Simulation summary

When a C atom (in C8H17N2Ni; bonded to H, N and 2 C; C-N 1.47 Å, C-C 1.52 to 1.53 Å) of the adsorbed product of the step O-H* + Ni(iPr-amd)2 → O-Ni(iPr-amd)* + HiPr-amd (iPr-amd = N,N'-diisopropylacetamidinato) on α-cristobalite SiO₂(101) with 4.9 Q³ silanols/nm² (at a coverage of 0.61/nm²) is calculated with PBEsol ΔSCF on r²SCAN+rVV10 geometries (remark: its lab check passed, but had no case like this; the product may have lower forms), the BE(C 1s) relative to E_vac of the surface prior to adsorption (single-line experimental calibration) is 291.41 eV.

We ran PBEsol ΔSCF on r²SCAN+rVV10 geometries on a C atom (bonded to 2 H and 2 C; C-C 1.53 to 1.54 Å) of intact adsorbed BuPO3H2 on amorphous Al2O3 with 7.2 OH per nm² (coverage 0.45 per nm²) (remark: its lab check passed, but had no case like this; one small patch, and a learned potential made the glass; the surface is metastable, as it has a lower form) and found that its BE(C 1s) relative to E_vac of the surface prior to adsorption (single-line experimental calibration) is 290.56 eV.

When a C atom (in C11H10Co2O5; bonded to O and Co, and to Hf of the surface) of the adsorbed product of the step CCTBA → CO* + C11H10Co2O5* (CCTBA dissociates at its Co-C bond) on clean m-HfO₂(1̄11) (at a coverage of 0.76/nm²) is calculated with PBEsol ΔSCF on r²SCAN+rVV10 geometries (remark: its lab check passed, but had no case like this; the product may have lower forms; less sure, as electrons probably drifted into a level that the hole pulls down), the BE(C 1s) relative to E_vac of the surface prior to adsorption (single-line experimental calibration) is 292.33 eV.

When a C atom (in C2H6N; bonded to 3 H and N; one of 2 alike) of the adsorbed product of the step Ti(NMe2)4 → Ti(NMe2)3* + NMe2* on bare Si(100), with buckled dimers (p(2×2)) (coverage 0.85 per nm²) is calculated with r²SCAN ΔSCF on r²SCAN+rVV10 geometries (remark: its lab check passed, but had no case like this; the product may have lower forms), the BE(C 1s) relative to E_vac of the surface prior to adsorption (single-line experimental calibration) is 290.56 eV.